DFT results

compound  case  theory  remark  average F-Ga ICOHP for added F bonded to 2 Ga (at least one of them more than 0.6 Å above the F) [eV]  bond order (ICOBI) averaged over the bonds from added F to its Ga neighbours (2 bonded, one or more over 0.6 Å higher than the F)
F-substituted GaN(0001) (5.7 N per nm² → 3 F each, F/Ga_top = 3/4)  1.05 nm² cell  r²SCAN+rVV10  a rebuilt layer, which a real surface needn't reach; from a provisional projection; the polar slab has an unscreened field  -4.53  0.39